LAK on r2SCAN geometries run on a-InGaZnO4 model prepared by cooling at 3 K/ps, O atom (neighbours Ga at 1.86 Å (which has 3 O), Zn at 1.95 Å (4 O), Zn at 2.09 Å (5 O), In at 2.27 Å (6 O); 3.51 Å from the defect) at an O vacancy holding one H (charge 0; as H on metal; the missing O was bonded to 1 In, 1 Ga and 1 Zn; nearest metals Ga at 2.0 Å, In at 2.0 Å, Zn at 2.1 Å, Zn at 2.8 Å and Ga at 3.0 Å) (remark: not checked against measurements; a learned potential made the glass; it may ionize in a larger cell; this form is never the stable one in HSE06) finished: Fermi contact coupling A_iso of ¹⁷O = -44.8 MHz, smallest-magnitude ¹⁷O A-tensor principal component = -37.3 MHz, intermediate-magnitude ¹⁷O A-tensor principal component = -37.4 MHz, largest-magnitude principal value of the ¹⁷O hyperfine tensor = -59.7 MHz